First-principles data

With rev-vdW-DF2, we obtain for cyclo[C(CHCH₂)CHCHCHCH]_ad + O_ad → cyclo[C(CHCH)CHCHCHCH]_ad + OH_ad on the (101̄1) surface of Ru (remark: not checked against measurements) a reaction energy (each species adsorbed separately) of 0.31 eV.